r2SCAN+rVV10 run on RbCl (100) grown on LiH (100) finished: work of separation W_sep = 0.229 J/m², shortest distance across the interface = 2.58 Å, dipole-induced potential shift at the interface = -0.309 eV
r2SCAN+rVV10 with HSE06 band edges run on LaInO3 (100) grown on orthorhombic BaTiO3 (010) finished: valence-band offset (LaInO3 minus BaTiO3) = -0.0404 eV, conduction-band offset (LaInO3 minus BaTiO3) = 0.794 eV
r2SCAN+rVV10 with HSE06 band edges run on Mo2B (001) contact to BeS (100) (remark: this method failed a lab check: a barrier's change between two metals on one substrate) finished: electron Schottky barrier = 1.58 eV, hole Schottky barrier = 2.50 eV
PBEsol run on tetragonal Mg2 P2 Pd5 (P4/mmm) finished: rigidity modulus = 52 GPa, modulus of elasticity in tension = 139 GPa
r2SCAN+rVV10 run on LiF (100) grown on NaCl (100), coincidence cell 2 finished: work of separation W_sep = 0.235 J/m², shortest distance across the interface = 2.56 Å, dipole-induced potential shift at the interface = -0.354 eV
r2SCAN+rVV10 run on Pnma CaTiO3(100) on F-43m BeSe(110) finished: work of separation W_sep = 1.34 J/m², shortest distance across the interface = 1.59 Å, dipole-induced potential shift at the interface = -2.11 eV
r2SCAN+rVV10 with HSE06 band edges run on Fm-3m RbF(100) on Amm2 BaTiO3(100) finished: valence-band offset (RbF minus BaTiO3) = -2.55 eV, conduction-band offset (RbF minus BaTiO3) = 1.68 eV
r2SCAN+rVV10 with HSE06 band edges run on Fm-3m KCl(100) on P4mm PbTiO3(100) finished: valence-band offset (KCl minus PbTiO3) = -1.53 eV, conduction-band offset (KCl minus PbTiO3) = 2.21 eV